{"compound": "reactant complex of the gas-phase abstraction NbH3Cp2 + NH2 → NbH2Cp2 + NH3", "system": "doublet spin state", "method": "ωB97M-V//ωB97X-D3(BJ)", "remark": "not checked against measurements", "H(298 K) − ΣH(free reactants, 298 K) [kJ mol⁻¹]": -14.7}
{"compound": "intermediate species formed as RhF6 and CH3SH undergo gas-phase protonolysis to Rh(CH3S)F5 and HF", "system": "quartet, whose only reacting bonds are the old Rh-F and the new H-F", "method": "PBE0-D3(BJ)//ωB97X-D3(BJ)", "remark": "not checked against measurements", "H(298 K) − ΣH(free reactants, 298 K) [kJ mol⁻¹]": -223.1}
{"compound": "an intermediate of the gas-phase oxidative addition Mo(C6H6)(CO)2 + CH4 → MoH(C6H6)(CH3)(CO)2", "system": "singlet, with both the old and the new bonds, off the path", "method": "PBE0-D3(BJ)//ωB97X-D3(BJ)", "remark": "not checked against measurements", "H(298 K) − ΣH(free reactants, 298 K) [kJ mol⁻¹]": -42.6}
{"compound": "the reactant complex of the gas-phase protolysis Ir(CH2CHCHCH2)Cp + HCOOH → Ir(CH2CHCHCH2)(HCOO) + CpH", "system": "singlet", "method": "PBE0-D3(BJ)//ωB97X-D3(BJ)", "remark": "not checked against measurements", "H(298 K) − ΣH(free reactants, 298 K) [kJ mol⁻¹]": -40.1}
{"compound": "prereaction complex for the ligand exchange MoF5(g) + SiH2Cl2(g) → MoHF4(g) + SiHCl2F(g)", "system": "doublet spin state", "method": "ωB97M-V//ωB97X-D3(BJ)", "remark": "not checked against measurements", "H(298 K) − ΣH(free reactants, 298 K) [kJ mol⁻¹]": -32.2}
{"compound": "the product complex of the gas-phase protolysis Hf(N(CH3)2)3Cp + HCOOH → Hf(N(CH3)2)3(HCOO) + CpH", "system": "singlet", "method": "ωB97M-V//ωB97X-D3(BJ)", "remark": "not checked against measurements", "H(298 K) − ΣH(free reactants, 298 K) [kJ mol⁻¹]": -60.6}
{"compound": "the reactant complex of the gas-phase protolysis Nb(CH3)3Cl2 + HCOOH → Nb(HCOO)(CH3)3Cl + HCl", "system": "singlet", "method": "ωB97M-V//ωB97X-D3(BJ)", "remark": "not checked against measurements", "H(298 K) − ΣH(free reactants, 298 K) [kJ mol⁻¹]": -35.3}
{"compound": "the reactant complex of the gas-phase ligand exchange GeCl(CH3)3 + Al(CH3)3 → Ge(CH3)4 + Al(CH3)2Cl", "system": "singlet", "method": "PBE0-D3(BJ)//ωB97X-D3(BJ)", "remark": "not checked against measurements", "H(298 K) − ΣH(free reactants, 298 K) [kJ mol⁻¹]": -43.9}